elementary step CuI* → Cu* + I* on the Al-terminated θ-CuAl2(001) surface pre-covered with 6.2 C2H5 per nm², periodic surface cell of 1.46 square nanometres / rev-vdW-DF2 (remark: this method missed its lab check on clean surfaces' barriers; the surface itself rearranges; the layer rearranges into a lower form than its reference; an adsorbed atom has sunk below the surface; the layer has a lower arrangement that the search missed; the barrier may be too high, as the path starts above the reactants' lowest state; the saddle has no imaginary mode on a rigid slab) / activation energy of the reverse reaction from the separately adsorbed products: 0.78 eV
the reaction SiCl4* → SiCl3* + Cl* on Si-terminated tetragonal WSi2(112) precovered with 14.5 Si per nm², 1.24 nm² cell / r2SCAN+rVV10//rev-vdW-DF2 (remark: the same calculation in rev-vdW-DF2 missed its lab check on clean surfaces' barriers; the surface itself rearranges; the search may have missed a lower arrangement of the layer; the saddle is mainly another motion than the bond's breaking) / activation energy of the reverse reaction from the separately adsorbed products: 2.20 eV
SiH2I2* → SiH2I* + I* on Ru/Si-terminated RuSi(110) (CsCl-type) with 7.2 Cl per nm² already adsorbed, periodic surface cell of 0.97 square nanometres / RPBE//rev-vdW-DF2 (remark: the layer rearranges into a higher form than its reference, and a lower one may exist; the surface itself rearranges; only an estimate, as no saddle converged) / activation energy of the reverse reaction from the separately adsorbed products: 0.87 eV
HI* decomposition into H* and I* on the Si-terminated (112) surface of the tetragonal polymorph of MoSi2 precovered with 6.5 I atoms per nm², periodic surface cell of 1.24 square nanometres / r2SCAN+rVV10//rev-vdW-DF2 (remark: the same calculation in rev-vdW-DF2 missed its lab check on clean surfaces' barriers; the surface itself rearranges; the layer rearranges into a lower form than its reference; the layer rearranges into a higher form than its reference, and a lower one may exist; the layer has a lower arrangement that the search missed) / activation energy of the reverse reaction from the separately adsorbed products: 1.07 eV
SiH2I2* dissociation to SiHI2* and H* on the Ni/Si-terminated NiSi(111) surface at a preadsorbed PF3 coverage of 2.6 nm⁻², periodic surface cell of 1.16 square nanometres / optB88-vdW//rev-vdW-DF2 (remark: the same calculation in rev-vdW-DF2 missed its lab check on clean surfaces' barriers; an adsorbed state may be short-lived; the barrier may be too high, as the path starts above the reactants' lowest state; the layer rearranges into a higher form than its reference, and a lower one may exist) / activation energy of the reverse reaction from the separately adsorbed products: 2.00 eV
SiH4* → SiH3* + H* on Ru(10-15) precovered with 8.9 O/nm², periodic surface cell of 1.35 square nanometres / rev-vdW-DF2 (remark: this method missed its lab check on clean surfaces' barriers; the layer rearranges into a higher form than its reference, and a lower one may exist; the search may have missed a lower arrangement of the layer; the saddle is mainly another motion than the bond's breaking) / activation energy of the reverse reaction from the separately adsorbed products: 0.99 eV / apparent activation energy relative to the gas-phase reactant: -1.06 eV
H2O2* → OOH* + H* on Mo(110) precovered with 10.7 O/nm², periodic surface cell of 1.12 square nanometres / r2SCAN+rVV10//rev-vdW-DF2 (remark: the same calculation in rev-vdW-DF2 missed its lab check on clean surfaces' barriers; the layer rearranges into a lower form than its reference; a bond is so stretched that an adsorbate may be little more than its pieces; a pose with a barely broken bond is lower; includes a transfer of charge that depends on the cell, and is probably overstated; an adsorbed state may be short-lived; the layer has a lower arrangement that the search missed; only an estimate, as no saddle converged) / activation energy of the reverse reaction from the separately adsorbed products: 2.09 eV
HCHO* → CH2* + O* on Ir(111) precovered with 7.8 Cl/nm², periodic surface cell of 1.03 square nanometres / rev-vdW-DF2 (remark: this method missed its lab check on clean surfaces' barriers; the layer rearranges into a higher form than its reference, and a lower one may exist; the barrier may be too high, as the path starts above the reactants' lowest state; the search may have missed a lower arrangement of the layer; a lower path, on which other bonds change too, may exist) / activation energy of the reverse reaction from the separately adsorbed products: 1.36 eV
SiH2Cl2* dissociation to SiHCl2* and H* on the Co/Si-terminated CoSi(100) surface at a preadsorbed CH2CHCH2 coverage of 3.4 nm⁻², periodic surface cell of 1.17 square nanometres / optB88-vdW//rev-vdW-DF2 (remark: the same calculation in rev-vdW-DF2 missed its lab check on clean surfaces' barriers; the layer rearranges into a higher form than its reference, and a lower one may exist) / activation energy of the reverse reaction from the separately adsorbed products: 0.13 eV / apparent activation energy relative to the gas-phase reactant: -0.80 eV / change in transition-state energy from the clean surface, with both energies relative to the gas: 0.47 eV
Si3H8* → SiH3SiH2* + SiH3* on Br-precovered, Si-terminated TaSi2(10-12) (7.9 Br/nm²), periodic surface cell of 1.53 square nanometres / optB88-vdW//rev-vdW-DF2 (remark: the same calculation in rev-vdW-DF2 missed its lab check on clean surfaces' barriers; the surface itself rearranges; an adsorbed state may be short-lived; the layer has a lower arrangement that the search missed; the layer rearranges into a higher form than its reference, and a lower one may exist; may include a further rebuilding of the surface; only an estimate, as no saddle converged) / activation energy of the reverse reaction from the separately adsorbed products: 1.19 eV